According to r²SCAN with spin–orbit coupling, p-type conduction in marcasite FeTe2 (remark: The undoped crystal's own electrons and holes change the coefficient by 10 μV/K or more up to 10¹⁹ per cm³ at 600 K and up to 10²⁰ at 900 K, and the second set's often at heavier doping and lower temperature too. Those values hang on the gap, and on giving electrons and holes the same relaxation time. r2SCAN usually makes a gap too narrow) has a Seebeck coefficient (1e+18 cm⁻³ doping, 900 K) of 70 μV/K, a Seebeck coefficient (1e+19 cm⁻³ doping, 900 K) of 132 μV/K, a Seebeck coefficient (1e+20 cm⁻³ doping, 900 K) of 217 μV/K and a Seebeck coefficient (1e+21 cm⁻³ doping, 900 K) of 104 μV/K. According to r²SCAN with spin–orbit coupling, p-type conduction in Sr2ZnPN (space group P21/m) has a Seebeck coefficient (1e+18 cm⁻³ doping, 900 K) of 604 μV/K, a Seebeck coefficient (1e+19 cm⁻³ doping, 900 K) of 415 μV/K, a Seebeck coefficient (1e+20 cm⁻³ doping, 900 K) of 222 μV/K and a Seebeck coefficient (1e+21 cm⁻³ doping, 900 K) of 50 μV/K. According to r²SCAN with spin–orbit coupling, conduction-band electrons in BaTa2O3(AsO4)2 (space group R-3m) has a Seebeck coefficient (1e+18 cm⁻³ doping, 900 K) of -643 μV/K, a Seebeck coefficient (1e+19 cm⁻³ doping, 900 K) of -446 μV/K, a Seebeck coefficient (1e+20 cm⁻³ doping, 900 K) of -254 μV/K and a Seebeck coefficient (1e+21 cm⁻³ doping, 900 K) of -132 μV/K. According to HSE06 with spin–orbit coupling, p-type conduction in Sr(BH4)2 (space group Pbcn) has a Seebeck coefficient (1e+18 cm⁻³ doping, 900 K) of 750 μV/K, a Seebeck coefficient (1e+19 cm⁻³ doping, 900 K) of 552 μV/K, a Seebeck coefficient (1e+20 cm⁻³ doping, 900 K) of 356 μV/K and a Seebeck coefficient (1e+21 cm⁻³ doping, 900 K) of 173 μV/K. According to HSE06 with spin–orbit coupling, conduction-band electrons in Zr2TlC (space group P63/mmc) has a Seebeck coefficient (1e+18 cm⁻³ doping, 900 K) of 13 μV/K, a Seebeck coefficient (1e+19 cm⁻³ doping, 900 K) of 13 μV/K, a Seebeck coefficient (1e+20 cm⁻³ doping, 900 K) of 13 μV/K and a Seebeck coefficient (1e+21 cm⁻³ doping, 900 K) of 14 μV/K. At the r²SCAN with spin–orbit coupling level, holes in CuNbN2 (space group R-3m) (remark: The undoped crystal's own electrons and holes change the coefficient by 10 μV/K or more up to 10¹⁸ per cm³ at 600 K and up to 10¹⁹ at 900 K, and the second set's often at heavier doping and lower temperature too. Those values hang on the gap, and on giving electrons and holes the same relaxation time. r2SCAN usually makes a gap too narrow. HSE06 gives these bands a gap of 1.12 eV) shows a Seebeck coefficient (1e+18 cm⁻³ doping, 900 K) of 4 μV/K, a Seebeck coefficient (1e+19 cm⁻³ doping, 900 K) of 214 μV/K, a Seebeck coefficient (1e+20 cm⁻³ doping, 900 K) of 264 μV/K and a Seebeck coefficient (1e+21 cm⁻³ doping, 900 K) of 169 μV/K. According to r²SCAN with spin–orbit coupling, p-type conduction in LaCuTeS (space group P21/c) (remark: The undoped crystal's own electrons and holes change the coefficient by 10 μV/K or more up to 10¹⁸ per cm³ at 600 K and up to 10¹⁹ at 900 K, and the second set's often at heavier doping and lower temperature too. Those values hang on the gap, and on giving electrons and holes the same relaxation time. r2SCAN usually makes a gap too narrow. HSE06 gives these bands a gap of 0.87 eV) has a Seebeck coefficient (1e+18 cm⁻³ doping, 900 K) of 43 μV/K, a Seebeck coefficient (1e+19 cm⁻³ doping, 900 K) of 340 μV/K, a Seebeck coefficient (1e+20 cm⁻³ doping, 900 K) of 224 μV/K and a Seebeck coefficient (1e+21 cm⁻³ doping, 900 K) of 89 μV/K. According to r²SCAN with spin–orbit coupling, conduction-band electrons in half-Heusler HfIrBi (space group F-43m) (remark: The undoped crystal's own electrons and holes change the coefficient by 10 μV/K or more up to 10¹⁹ per cm³ at 300 K, up to 10¹⁹ at 600 K and up to 10¹⁹ at 900 K, and the second set's often at heavier doping and lower temperature too. Those values hang on the gap, and on giving electrons and holes the same relaxation time. HSE06 gives these bands no gap) has a Seebeck coefficient (1e+18 cm⁻³ doping, 900 K) of -20 μV/K, a Seebeck coefficient (1e+19 cm⁻³ doping, 900 K) of -42 μV/K and a Seebeck coefficient (1e+20 cm⁻³ doping, 900 K) of -93 μV/K. At the HSE06 with spin–orbit coupling level, electrons in PdGeSeS2 (space group C2/m) shows a Seebeck coefficient (1e+18 cm⁻³ doping, 900 K) of -668 μV/K, a Seebeck coefficient (1e+19 cm⁻³ doping, 900 K) of -471 μV/K, a Seebeck coefficient (1e+20 cm⁻³ doping, 900 K) of -282 μV/K and a Seebeck coefficient (1e+21 cm⁻³ doping, 900 K) of -133 μV/K. At the r²SCAN with spin–orbit coupling level, p-type conduction in Ca2In2O5 (space group Ima2) shows a Seebeck coefficient (1e+18 cm⁻³ doping, 900 K) of 653 μV/K, a Seebeck coefficient (1e+19 cm⁻³ doping, 900 K) of 454 μV/K, a Seebeck coefficient (1e+20 cm⁻³ doping, 900 K) of 256 μV/K and a Seebeck coefficient (1e+21 cm⁻³ doping, 900 K) of 67 μV/K. According to r²SCAN with spin–orbit coupling, holes in CaSeO3 (space group P21/c) has a Seebeck coefficient (1e+18 cm⁻³ doping, 900 K) of 833 μV/K, a Seebeck coefficient (1e+19 cm⁻³ doping, 900 K) of 635 μV/K, a Seebeck coefficient (1e+20 cm⁻³ doping, 900 K) of 436 μV/K and a Seebeck coefficient (1e+21 cm⁻³ doping, 900 K) of 235 μV/K. According to r²SCAN with spin–orbit coupling, p-type conduction in ordered PtSe0.5S0.5 (space group P-4m2) (remark: The undoped crystal's own electrons and holes change the coefficient by 10 μV/K or more up to 10¹⁹ per cm³ at 600 K and up to 10²⁰ at 900 K, and the second set's often at heavier doping and lower temperature too. Those values hang on the gap, and on giving electrons and holes the same relaxation time. r2SCAN usually makes a gap too narrow. HSE06 gives these bands a gap of 1.38 eV) has a Seebeck coefficient (1e+18 cm⁻³ doping, 900 K) of 13 μV/K, a Seebeck coefficient (1e+19 cm⁻³ doping, 900 K) of 160 μV/K, a Seebeck coefficient (1e+20 cm⁻³ doping, 900 K) of 376 μV/K and a Seebeck coefficient (1e+21 cm⁻³ doping, 900 K) of 212 μV/K. At the r²SCAN with spin–orbit coupling level, electrons in Pb7SnTe8 (space group Fm-3m) (remark: The undoped crystal's own electrons and holes change the coefficient by 10 μV/K or more up to 10¹⁸ per cm³ at 300 K, up to 10¹⁹ at 600 K and up to 10¹⁹ at 900 K, and the second set's often at heavier doping and lower temperature too. Those values hang on the overlap, and on giving electrons and holes the same relaxation time. r2SCAN can close a real gap. HSE06 gives these bands no gap) shows a Seebeck coefficient (1e+18 cm⁻³ doping, 900 K) of -38 μV/K, a Seebeck coefficient (1e+19 cm⁻³ doping, 900 K) of -75 μV/K and a Seebeck coefficient (1e+20 cm⁻³ doping, 900 K) of -128 μV/K. At the r²SCAN with spin–orbit coupling level, p-type conduction in CaCu2Si2 (space group I4/mmm) (remark: The undoped crystal's own electrons and holes change the coefficient by 10 μV/K or more up to 10²¹ per cm³ at 300 K, up to 10²¹ at 600 K and up to 10²¹ at 900 K, and the second set's often at heavier doping and lower temperature too. Those values hang on the overlap, and on giving electrons and holes the same relaxation time. r2SCAN can close a real gap) shows a Seebeck coefficient (1e+18 cm⁻³ doping, 900 K) of 4 μV/K, a Seebeck coefficient (1e+19 cm⁻³ doping, 900 K) of 4 μV/K, a Seebeck coefficient (1e+20 cm⁻³ doping, 900 K) of 4 μV/K and a Seebeck coefficient (1e+21 cm⁻³ doping, 900 K) of 3 μV/K. At the HSE06 with spin–orbit coupling level, p-type conduction in SiC (space group P3m1) shows a Seebeck coefficient (1e+18 cm⁻³ doping, 900 K) of 736 μV/K, a Seebeck coefficient (1e+19 cm⁻³ doping, 900 K) of 538 μV/K and a Seebeck coefficient (1e+21 cm⁻³ doping, 900 K) of 160 μV/K. According to HSE06 with spin–orbit coupling, p-type conduction in Ba2AgCuS2F2 (space group P-4m2) has a Seebeck coefficient (1e+18 cm⁻³ doping, 900 K) of 726 μV/K, a Seebeck coefficient (1e+19 cm⁻³ doping, 900 K) of 528 μV/K, a Seebeck coefficient (1e+20 cm⁻³ doping, 900 K) of 329 μV/K and a Seebeck coefficient (1e+21 cm⁻³ doping, 900 K) of 135 μV/K. According to HSE06 with spin–orbit coupling, electrons in α-Ga2O3 (space group R-3c) has a Seebeck coefficient (1e+18 cm⁻³ doping, 900 K) of -464 μV/K, a Seebeck coefficient (1e+19 cm⁻³ doping, 900 K) of -270 μV/K and a Seebeck coefficient (1e+20 cm⁻³ doping, 900 K) of -104 μV/K. At the r²SCAN with spin–orbit coupling level, holes in Ca3SnF2 (space group Cmcm) (remark: The undoped crystal's own electrons and holes change the coefficient by 10 μV/K or more up to 10¹⁸ per cm³ at 900 K, and the second set's often at heavier doping and lower temperature too. Those values hang on the gap, and on giving electrons and holes the same relaxation time. r2SCAN usually makes a gap too narrow. HSE06 gives these bands a gap of 1.39 eV) shows a Seebeck coefficient (1e+18 cm⁻³ doping, 900 K) of 540 μV/K, a Seebeck coefficient (1e+19 cm⁻³ doping, 900 K) of 552 μV/K, a Seebeck coefficient (1e+20 cm⁻³ doping, 900 K) of 358 μV/K and a Seebeck coefficient (1e+21 cm⁻³ doping, 900 K) of 180 μV/K. According to HSE06 with spin–orbit coupling, p-type conduction in MgCd2S3 (space group Imm2) has a Seebeck coefficient (1e+18 cm⁻³ doping, 900 K) of 759 μV/K, a Seebeck coefficient (1e+19 cm⁻³ doping, 900 K) of 560 μV/K, a Seebeck coefficient (1e+20 cm⁻³ doping, 900 K) of 364 μV/K and a Seebeck coefficient (1e+21 cm⁻³ doping, 900 K) of 182 μV/K. According to HSE06 with spin–orbit coupling, p-type conduction in CsAs4F13 (space group I-4) (remark: The holes are so heavy that they may hop rather than move in bands, which the calculation assumes) has a Seebeck coefficient (1e+18 cm⁻³ doping, 900 K) of 798 μV/K, a Seebeck coefficient (1e+19 cm⁻³ doping, 900 K) of 600 μV/K, a Seebeck coefficient (1e+20 cm⁻³ doping, 900 K) of 402 μV/K and a Seebeck coefficient (1e+21 cm⁻³ doping, 900 K) of 204 μV/K. According to HSE06 with spin–orbit coupling, conduction-band electrons in ordered In0.25Ga0.75N (space group Cm) has a Seebeck coefficient (1e+18 cm⁻³ doping, 900 K) of -413 μV/K, a Seebeck coefficient (1e+19 cm⁻³ doping, 900 K) of -222 μV/K and a Seebeck coefficient (1e+20 cm⁻³ doping, 900 K) of -79 μV/K. At the r²SCAN with spin–orbit coupling level, conduction-band electrons in ordered Zr0.5Ti0.5O2 (space group P1) (remark: The electrons are so heavy that they may hop rather than move in bands, which the calculation assumes) shows a Seebeck coefficient (1e+18 cm⁻³ doping, 900 K) of -809 μV/K, a Seebeck coefficient (1e+19 cm⁻³ doping, 900 K) of -611 μV/K, a Seebeck coefficient (1e+20 cm⁻³ doping, 900 K) of -412 μV/K and a Seebeck coefficient (1e+21 cm⁻³ doping, 900 K) of -215 μV/K. According to r²SCAN with spin–orbit coupling, conduction-band electrons in SrTeO3·H2O (space group P21/c) has a Seebeck coefficient (1e+18 cm⁻³ doping, 900 K) of -732 μV/K, a Seebeck coefficient (1e+19 cm⁻³ doping, 900 K) of -533 μV/K, a Seebeck coefficient (1e+20 cm⁻³ doping, 900 K) of -336 μV/K and a Seebeck coefficient (1e+21 cm⁻³ doping, 900 K) of -145 μV/K. According to r²SCAN with spin–orbit coupling, electrons in AsPO5 (space group P212121) has a Seebeck coefficient (1e+18 cm⁻³ doping, 900 K) of -554 μV/K, a Seebeck coefficient (1e+19 cm⁻³ doping, 900 K) of -357 μV/K and a Seebeck coefficient (1e+20 cm⁻³ doping, 900 K) of -173 μV/K. At the r²SCAN with spin–orbit coupling level, conduction-band electrons in Ba4Au2AsP (space group P2/m) (remark: The undoped crystal's own electrons and holes change the coefficient by 10 μV/K or more up to 10¹⁸ per cm³ at 600 K and up to 10¹⁹ at 900 K, and the second set's often at heavier doping and lower temperature too. Those values hang on the gap, and on giving electrons and holes the same relaxation time. r2SCAN usually makes a gap too narrow. HSE06 gives these bands a gap of 0.93 eV) shows a Seebeck coefficient (1e+18 cm⁻³ doping, 900 K) of -397 μV/K, a Seebeck coefficient (1e+19 cm⁻³ doping, 900 K) of -376 μV/K, a Seebeck coefficient (1e+20 cm⁻³ doping, 900 K) of -224 μV/K and a Seebeck coefficient (1e+21 cm⁻³ doping, 900 K) of -80 μV/K. According to HSE06 with spin–orbit coupling, electrons in SnSe5 (space group C2/m) has a Seebeck coefficient (1e+18 cm⁻³ doping, 900 K) of -366 μV/K, a Seebeck coefficient (1e+19 cm⁻³ doping, 900 K) of -392 μV/K, a Seebeck coefficient (1e+20 cm⁻³ doping, 900 K) of -217 μV/K and a Seebeck coefficient (1e+21 cm⁻³ doping, 900 K) of -78 μV/K. At the r²SCAN with spin–orbit coupling level, electrons in BeCN2 (space group I-42d) shows a Seebeck coefficient (1e+18 cm⁻³ doping, 900 K) of -712 μV/K, a Seebeck coefficient (1e+19 cm⁻³ doping, 900 K) of -514 μV/K, a Seebeck coefficient (1e+20 cm⁻³ doping, 900 K) of -320 μV/K and a Seebeck coefficient (1e+21 cm⁻³ doping, 900 K) of -148 μV/K. According to HSE06 with spin–orbit coupling, p-type conduction in RbSb2Se4 (space group P-1) has a Seebeck coefficient (1e+18 cm⁻³ doping, 900 K) of 662 μV/K, a Seebeck coefficient (1e+19 cm⁻³ doping, 900 K) of 464 μV/K, a Seebeck coefficient (1e+20 cm⁻³ doping, 900 K) of 269 μV/K and a Seebeck coefficient (1e+21 cm⁻³ doping, 900 K) of 95 μV/K. At the r²SCAN with spin–orbit coupling level, electrons in C8H16Au2N8Zn (space group C2/m) shows a Seebeck coefficient (1e+18 cm⁻³ doping, 900 K) of -654 μV/K, a Seebeck coefficient (1e+19 cm⁻³ doping, 900 K) of -455 μV/K, a Seebeck coefficient (1e+20 cm⁻³ doping, 900 K) of -256 μV/K and a Seebeck coefficient (1e+21 cm⁻³ doping, 900 K) of -50 μV/K. According to r²SCAN with spin–orbit coupling, conduction-band electrons in TiCoAs (space group Pnma) (remark: The undoped crystal's own electrons and holes change the coefficient by 10 μV/K or more up to 10²⁰ per cm³ at 300 K, up to 10²¹ at 600 K and up to 10²¹ at 900 K, and the second set's often at heavier doping and lower temperature too. Those values hang on the overlap, and on giving electrons and holes the same relaxation time. r2SCAN can close a real gap. HSE06 gives these bands no gap) has a Seebeck coefficient (1e+18 cm⁻³ doping, 900 K) of -8 μV/K, a Seebeck coefficient (1e+19 cm⁻³ doping, 900 K) of -8 μV/K, a Seebeck coefficient (1e+20 cm⁻³ doping, 900 K) of -11 μV/K and a Seebeck coefficient (1e+21 cm⁻³ doping, 900 K) of -34 μV/K. At the r²SCAN with spin–orbit coupling level, p-type conduction in AgAl3As2Se2 (space group P-4m2) shows a Seebeck coefficient (1e+18 cm⁻³ doping, 900 K) of 756 μV/K, a Seebeck coefficient (1e+19 cm⁻³ doping, 900 K) of 558 μV/K, a Seebeck coefficient (1e+20 cm⁻³ doping, 900 K) of 361 μV/K and a Seebeck coefficient (1e+21 cm⁻³ doping, 900 K) of 168 μV/K. According to HSE06 with spin–orbit coupling, p-type conduction in WMoSeS3 (space group P3m1) has a Seebeck coefficient (1e+18 cm⁻³ doping, 900 K) of 605 μV/K, a Seebeck coefficient (1e+19 cm⁻³ doping, 900 K) of 435 μV/K, a Seebeck coefficient (1e+20 cm⁻³ doping, 900 K) of 244 μV/K and a Seebeck coefficient (1e+21 cm⁻³ doping, 900 K) of 102 μV/K.